compound & method & remark & upper bound on log10(k∞/s⁻¹) at 200 °C & upper bound on log10(k∞/s⁻¹) at 300 °C & upper bound on log10(k∞/s⁻¹) at 400 °C \\
\hline
gas-phase reaction BCl2(OH) → BCl(OH) + Cl & a collision-limit estimate on r2SCAN-D4//PBE0-D3(BJ) & not checked against measurements & -36.9 & -27.5 & -20.9 \\
gas-phase reaction BH2(NEt2) → BH2 + NEt2 & a collision-limit estimate on r2SCAN-D4//PBE0-D3(BJ) & not checked against measurements & -37.6 & -27.7 & -20.7 \\
gas-phase reaction GaCl → Ga + Cl & a collision-limit estimate on CCSD(T)//PBE0-D3(BJ) & not checked against measurements & -35.3 & -26.5 & -20.3 \\
gas-phase reaction [LuEt3]2 → 2 LuEt3 & a collision-limit estimate on PBE0-D3(BJ) & not checked against measurements & -5.1 & -0.8 & 2.2 \\
gas-phase reaction B(NH2)2(NMe2) → B(NH2)2 + NMe2 & a collision-limit estimate on ωB97M-V//PBE0-D3(BJ) & not checked against measurements & -32.7 & -23.6 & -17.3 \\
gas-phase reaction [AlCl2(OiPr)]2 → 2 AlCl2(OiPr) & a collision-limit estimate on ωB97M-V//PBE0-D3(BJ) & not checked against measurements & -13.2 & -7.2 & -3.1 \\
gas-phase reaction WO2Cl2 → WOCl2 + O & a collision-limit estimate on ωB97M-V//PBE0-D3(BJ) & not checked against measurements; unsure, as CCSD(T) disagrees; a ground state's spin is unsure & -54.0 & -41.4 & -32.6 \\
the gas-phase reaction AsMeCl2 → AsCl2 + Me & a collision-limit estimate on PBE0-D3(BJ) & not checked against measurements & -10.3 & -5.3 & -1.9 \\
gas-phase reaction Te(nPr)2 → Te(nPr) + nPr & a collision-limit estimate on ωB97M-V//PBE0-D3(BJ) & not checked against measurements & -3.3 & 0.9 & 3.8 \\
gas-phase reaction GeF4(NHMe2) → GeF4 + HNMe2 & a collision-limit estimate on ωB97M-V//PBE0-D3(BJ) & not checked against measurements & 7.9 & 9.7 & 10.9 \\
the gas-phase reaction Ru(allyl)2 → Ru(allyl) + allyl & a collision-limit estimate on CCSD(T)//PBE0-D3(BJ) & not checked against measurements; a ground state's spin is unsure; the program warned about an electronic state & -16.5 & -10.2 & -5.8 \\
gas-phase reaction PH2(SH) → PH2 + SH & a collision-limit estimate on PBE0-D3(BJ) & not checked against measurements & -13.3 & -8.0 & -4.2 \\